Simulation summary

Q: What does r²SCAN+U give for FeTaMoO6 in P42nm?
A: The Vzz at the Fe nucleus is 14.8 ×10²¹ V/m², the asymmetry parameter η of the Fe EFG tensor is 0.19, the Vzz at the Ta nucleus is -23.9 ×10²¹ V/m², the asymmetry parameter η of the Ta EFG tensor is 0.77, the Ta NQCC (absolute value) is 1830 MHz and the highest NQR transition frequency for Ta is 368 MHz.